Q: What does r2SCAN with semicore states give for the 24 Zn atoms in a-InGaZnO4 at a low density of 5.53 g/cm³ (melt-quench model no. 4, without defects) (remark: such values missed their lab check; a learned potential made the glass)?
A: The ⁶⁷Zn C_Q magnitude averaged over all sites is 23.9 MHz and the mean absolute ⁶⁷Zn C_Q of the 22 ZnO4 sites is 24.5 MHz.